Calculated properties

crystal  symmetry  system  theory  work function [eV]
Mn-Cu-In compound MnCu4In  #186  (10-10) surface, terminated by MnCuIn over 2 Cu  r2SCAN  4.42
MgV8O20 (magnesium vanadium oxide)  #6  (001) surface, terminated by O over O  r²SCAN+rVV10  6.92
MgMnGe (magnesium manganese germanide)  #129  (101) surface, terminated by Mg over Mn  r2SCAN  3.21
V6C2N (10-11) surface  #162  terminated by V over V and C  r2SCAN  3.16
Ca-Cr-Al compound CaCr2Al20  #227  (111) surface, terminated by 3 Al over CrAl3  r2SCAN  4.37
MnU2N3 (manganese uranium nitride)  #71  (011) surface, terminated by N over U  r2SCAN  2.79
CrH2 (chromium hydride)  #139  (100) surface, terminated by a half-occupied layer of CrH2 over CrH2  r2SCAN  4.01
L12 Rh3V (110) surface  -  terminated by 2 Rh over VRh  r2SCAN  4.25
Mg-Pd-In compound Mg3Pd4In  #139  (001) surface, terminated by a half-occupied layer of MgIn over 2 Pd  r2SCAN  3.66
BaPtGe3  I4mm  (001) surface, ending in half a plane of Ba over Ge  r2SCAN  2.22
La2PdAu3Ge4 (lanthanum palladium gold germanide)  #99  (112) surface, terminated by PdGe over La2Au2Ge2  r2SCAN  4.10
Dy-Cu-Au compound DyCu4Au  #216  (110) surface, terminated by DyCu2Au over 2 Cu  r2SCAN  3.43
Hf2CuSi4 (hafnium copper silicide)  #63  (110) surface, terminated by Hf over Si, Si and Cu  r2SCAN  3.91
Y6PdZn5  Immm  (011) surface, ending in half a plane of Pd over Y  r2SCAN  3.24
V2Si  Pnma  (101) surface, ending in Si over V  r2SCAN  4.29
Hf4TiC5 (hafnium titanium carbide)  #87  (001) surface, terminated by Hf4TiC5 over Hf4TiC5  r2SCAN  4.21